Computed values

[r2SCAN] Sr3Zr2O7 (Cmc21): theoretical band gap = 4.31 eV
[HSE06] Ge2Te3 (R3): theoretical band gap = 2.23 eV
[HSE06] orthorhombic CsYbBr₃ (Pnma, orthorhombic): theoretical band gap = 3.08 eV
[HSE06] rhombohedral TlLuS₂ (R3̄m, rhombohedral): theoretical band gap = 1.74 eV
[HSE06] rhombohedral La₂NiMnO₆ (R3̄, rhombohedral): theoretical band gap = 2.67 eV; vs lab value: La2NiMnO6 (phase not stated): band gap 1.08 eV (direct)
[HSE06] monoclinic BaSO₃ (P2₁/m, monoclinic): theoretical band gap = 5.88 eV
[HSE06] PbIn2Se4 (Cccm): theoretical band gap = 2.44 eV
[r2SCAN] Li9Sm3Hg4 (C2) (remark: 4f levels left out): theoretical band gap = 0.00 eV
[DD-r2SCANH with spin-orbit coupling] cubic Na₂Pb₂S₃ (I2₁3, cubic): theoretical band gap = 1.36 eV
[PBE] cubic Ni₂AlGe (Fm3̄m, cubic): theoretical band gap = 0.00 eV
[HSE06] monoclinic Cu₃O₄ (P2₁/c, monoclinic): theoretical band gap = 0.00 eV
[HSE06] monoclinic BeHF (C2, monoclinic): theoretical band gap = 7.26 eV